Compound	System	Functional	Remark	Nuclear quadrupole coupling constant C_Q of ⁷¹Ga [MHz]
amorphous In-Ga mixed oxide with a molar In-to-Ga ratio of 1:5	Ga atom (bonded to 4 O; 3.07 Å from the defect) at interstitial H (charge -1; as H on metal; nearest metals In at 1.7 Å, Ga at 2.3 Å, Ga at 2.7 Å, Ga at 2.9 Å and Ga at 3.0 Å)	HSE06 on r2SCAN geometries	such values missed their lab check; a learned potential made the glass; usually not the lowest form at this charge; includes a lasting rearrangement of the glass	22.2
amorphous Ga-Zn oxide (Ga:Zn = 5:1)	Ga atom (bonded to 4 O at 1.79 to 1.88 Å), defect-free, quenched sample 3	r2SCAN with semicore states	such values missed their lab check; a learned potential made the glass	16.4